[rigid-ion Morse (force field)] MgZn3O4 [R3m], +3% [1-100] uniaxial strain: elastic strain energy = 3.380 meV atom⁻¹, σ (uniaxial, tension positive) = 3.240 GPa
[DFT-LDA] Al2B3N2P3 [Cm], -1.5% [010] uniaxial strain (remark: doubtful): elastic strain energy = 2.739 meV atom⁻¹
[PET-OMat-S (machine-learned potential)] Sr2TiSnO6 [Fm-3m], +2% uniaxial strain along [110]: elastic strain energy = 3.585 meV atom⁻¹, σ (uniaxial, tension positive) = 4.364 GPa
[Tersoff (force field)] open-framework silicon (Si24), uniaxial [010] strain of -3.6%, laterally clamped: elastic strain energy = 14.43 meV atom⁻¹, σ (uniaxial, tension positive) = -5.927 GPa
[PET-MAD-S 1.6 (machine-learned potential)] SiGe [Cm], (010) biaxial strain, ε = -1%: elastic strain energy = 2.010 meV atom⁻¹, avg. in-plane stress (+ = tension) = -1.598 GPa
[PET-OMat-S (machine-learned potential)] RhAl3 [Pm-3m], uniaxial [111] strain of +2%, laterally clamped: elastic strain energy = 3.462 meV atom⁻¹, σ (uniaxial, tension positive) = 3.646 GPa
[GGA-PBE] HfWO4 [Pc], (100) biaxial strain, ε = -1.5%: elastic strain energy = 5.823 meV atom⁻¹, avg. in-plane stress (+ = tension) = -4.787 GPa
[CHGNet 0.3.0 (machine-learned potential)] half-Heusler TaFeSb, -3% [110] uniaxial strain: elastic strain energy = 0.678 meV atom⁻¹, σ (uniaxial, tension positive) = -0.203 GPa
[GGA-PBEsol] Sn2GeSi5 [Cm], +2% [100] uniaxial strain: elastic strain energy = 2.945 meV atom⁻¹, σ (uniaxial, tension positive) = 2.063 GPa
[PET-OMAD-S (machine-learned potential)] Co3Ni3Sn4TeS3 [Cm], uniaxial [010] strain of -2.4%, laterally clamped: elastic strain energy = 4.458 meV atom⁻¹, σ (uniaxial, tension positive) = -3.898 GPa
[GGA-PBEsol] LaSiGeTaO8 [I-4m2], (100) biaxial strain, ε = -0.75%: elastic strain energy = 2.146 meV atom⁻¹, avg. in-plane stress (+ = tension) = -3.523 GPa
[GGA-PBEsol] SnWO5 [Pmn2_1], -3.6% [001] uniaxial strain (remark: doubtful): elastic strain energy = 10.24 meV atom⁻¹
[GGA-PBE] 24R-silicon carbide, (10-10) biaxial strain, ε = +2.4%: elastic strain energy = 19.14 meV atom⁻¹, avg. in-plane stress (+ = tension) = 11.77 GPa
[GFN1-xTB (tight binding)] rock-salt PbTe [Fm-3m], +2% biaxial strain in the (001) plane, other dimensions held: elastic strain energy = 21.78 meV atom⁻¹, avg. in-plane stress (+ = tension) = 5.466 GPa
[SevenNet-0 (machine-learned potential)] cinnabar-type mercury telluride, (0001) biaxial strain, ε = +0.5%: elastic strain energy = 0.121 meV atom⁻¹, avg. in-plane stress (+ = tension) = 0.125 GPa
[EAM (force field)] AgAl3 [Cmmm], +1.6% uniaxial strain along [010]: elastic strain energy = 0.706 meV atom⁻¹, σ (uniaxial, tension positive) = 0.815 GPa
[rSCAN] RbCdSb [P4/nmm], (001) biaxial strain, ε = -1.2%: elastic strain energy = 1.581 meV atom⁻¹, avg. in-plane stress (+ = tension) = -0.596 GPa
[GGA-PBE] Ga3AlN4 [P3m1], +2% uniaxial strain along [0001], other dimensions held: elastic strain energy = 4.952 meV atom⁻¹, σ (uniaxial, tension positive) = 7.007 GPa
[DFT-LDA] CdCl2 (cadmium chloride), 2D form, +3% in-plane uniaxial strain perpendicular to the shortest lattice vector, other dimensions fixed: elastic strain energy = 3.522 meV atom⁻¹, σ2D (uniaxial, tensile positive) = 0.889 N/m
[GGA-PBEsol] BaSrTi2O6 (BST50) [Imm2], (001) biaxial strain, ε = +0.75%: elastic strain energy = 1.487 meV atom⁻¹, avg. in-plane stress (+ = tension) = 2.615 GPa
[DFT-LDA] HgZnSe2 [P3m1], (10-10) biaxial strain, ε = +1.6%: elastic strain energy = 3.640 meV atom⁻¹, avg. in-plane stress (+ = tension) = 1.480 GPa
[MACE-MPA-0 (machine-learned potential)] Y4BiAsO4 [C2/m], -3% uniaxial strain along [010]: elastic strain energy = 4.687 meV atom⁻¹, σ (uniaxial, tension positive) = -2.558 GPa
[SevenNet-l3i5 (machine-learned potential)] YMn6Sn6 (Y166) [P6/mmm], uniaxial [0001] strain of +2.4%, laterally clamped: elastic strain energy = 6.099 meV atom⁻¹, σ (uniaxial, tension positive) = 4.307 GPa
[GGA-PBE] GeSiN2O [Cm], (001) biaxial strain, ε = -1.5%: elastic strain energy = 5.496 meV atom⁻¹, avg. in-plane stress (+ = tension) = -3.986 GPa
[Stillinger-Weber (force field)] W2Mo2S5Se3, 2D form, +3.6% in-plane uniaxial strain perpendicular to the shortest lattice vector: elastic strain energy = 12.36 meV atom⁻¹, σ2D (uniaxial, tensile positive) = 3.671 N/m
[SevenNet-0 (machine-learned potential)] VWGe2Si2 [P4/mmm], (001) biaxial strain, ε = +1%: elastic strain energy = 2.189 meV atom⁻¹, avg. in-plane stress (+ = tension) = 2.450 GPa
[GGA-PBE] InGaZnO4 (IGZO) [R3m], +0.75% [1-100] uniaxial strain: elastic strain energy = 0.279 meV atom⁻¹, σ (uniaxial, tension positive) = 1.113 GPa
[SevenNet-l3i5 (machine-learned potential)] HFeO2 [Pmn2_1], (001) biaxial strain, ε = +1.6%: elastic strain energy = 3.609 meV atom⁻¹, avg. in-plane stress (+ = tension) = 4.107 GPa
[rigid-ion Morse (force field)] ilmenite magnesium titanate, (0001) biaxial strain, ε = -2%: elastic strain energy = 10.95 meV atom⁻¹, avg. in-plane stress (+ = tension) = -8.530 GPa
[PET-OMAD-S (machine-learned potential)] GaInAsSb [P3m1], (0001) plane strained biaxially by +1.5%, remaining dimensions unchanged: elastic strain energy = 4.384 meV atom⁻¹, avg. in-plane stress (+ = tension) = 1.611 GPa
[PET-OMat-S (machine-learned potential)] LaYSc2O6 [P-3m1], (0001) biaxial strain, ε = +1.5%: elastic strain energy = 4.412 meV atom⁻¹, avg. in-plane stress (+ = tension) = 3.163 GPa
[MACE-MPA-0 (machine-learned potential)] Cs3RbClI3 [R-3m], (10-10) biaxial strain, ε = -2%: elastic strain energy = 2.357 meV atom⁻¹, avg. in-plane stress (+ = tension) = -0.415 GPa